At the G0W0 with spin-orbit coupling level, tetragonal AlAg2BSe4 in I-4, No. 82 shows a computed band-gap energy of 2.6 eV.

According to DFT (r2SCAN), Li2SrSe2 in P-3m1 has a computed band-gap energy of 3.4 eV.